First-principles data

According to MN12-SX, K2SrPbSi2O7 (space group P3, trigonal) has a calculated minimum direct band gap of 4.522 eV and a 50th-percentile optical transition energy of 10.58 eV. At the PET-OMat-S (machine-learned potential) level, the Mn-Fe-Co-Pd compound Mn3Fe3Co2Pd2 (space group P4mm, tetragonal) shows an elastic stiffness constant C44 of 95.77 GPa, a Voigt-Reuss-Hill Poisson ratio ν_VRH of 0.354, a speed of sound (longitudinal, polycrystalline) of 5.235 km/s, a transverse wave speed c_T in a polycrystalline solid of 2.492 km/s and a Debye temperature from elastic wave velocities of 357.3 K. At the r2SCAN level, TiCu2Al (space group P4/mmm) shows a compression modulus of 140 GPa. At the r2SCAN level, Sn2P3O10 (space group Cm) (on the lattice of Pb2P3O10) shows an avg. NN distance r_NN of 1.609 angstrom and an average Sn-site bond length (7 nearest neighbors) of 2.533 angstrom.